According to ωB97X-D3(BJ), gaseous Sb(SiMe3)Cl2⁺ (doublet, cation of: dichloro(trimethylsilyl)antimony) has a Sb–Si interatomic distance of 2.754 Å, a r(Sb-Cl) (center to ligand) of 2.280 Å, a bond angle ∠(Cl–Sb–Cl) of 100 ° and an angle Cl-Sb-Si of 99 °.